- rhombohedral InBP₂ (R-3m, rhombohedral): GGA-PBEsol V/N 15.3 Å³/atom
- trigonal Zn₂SrAs₂ (P-3m1, trigonal): GGA-PBE V/N 22.9 Å³/atom